DFT results

the intermediate in the aqueous cleavage of the Si-N bond of Si(NH2)2(OH)-NHSiH3 (a cluster model of silicon nitride) by OH⁻ (no further explicit waters, etchant at 1 mol/L, associative path; at this point: adduct) was studied in ωB97M-V/SMD//B3LYP-D4, where its Wiberg bond order (WBO) of the silicon–nitrogen bond to the leaving group equals 0.67, its charge of the central Si in Knizia's intrinsic atomic orbital scheme equals 1.73 e and its IAO-derived partial atomic charge on the N being displaced equals -1.19 e.

the first transition state in the aqueous cleavage of the Si-N bond of Si(NH2)2F-NHSiH3 (a cluster model of silicon nitride) by OH⁻ (1 further explicit water, etchant at 1 mol/L, associative path; at this point: Si-O forms) was studied in ωB97M-V/SMD//B3LYP-D4, where its Wiberg bond order (WBO) of the silicon–nitrogen bond to the leaving group equals 0.75, its charge of the central Si in Knizia's intrinsic atomic orbital scheme equals 1.82 e, its IAO-derived partial atomic charge on the N being displaced equals -1.20 e and its Wiberg bond index of the forming Si–O bond equals 0.13.

Within ωB97M-V/SMD//B3LYP-D4, the transition state in the aqueous cleavage of the Si-N bond of Si(NH2)-NH at a corner of the cage Si4(NH)6, whose other corners bear H (a cluster model of silicon nitride) by HF with H3O⁺ (3 further explicit waters, etchant at 1 mol/L, its parts already together, direct path with no adduct; at this point: Si-F forms, Si-N breaks and 2 H transfers) is found to have a Wiberg bond order (WBO) of the silicon–nitrogen bond to the leaving group of 0.50, a charge of the central Si in Knizia's intrinsic atomic orbital scheme of 1.73 e, an IAO-derived partial atomic charge on the N being displaced of -0.95 e and a Wiberg bond index of the forming Si–F bond of 0.14.

the second TS along the Si-N cleavage path for the reaction of HF with the silicon nitride model cluster SiF3-NHSiH3 (solvent: water) (3 further explicit waters, etchant at 1 mol/L, associative path; at this point: 2 H transfers) was studied in ωB97M-V/SMD//B3LYP-D4, where its Wiberg bond order (WBO) of the silicon–nitrogen bond to the leaving group equals 0.63, its charge of the central Si in Knizia's intrinsic atomic orbital scheme equals 2.03 e and its IAO-derived partial atomic charge on the N being displaced equals -1.09 e.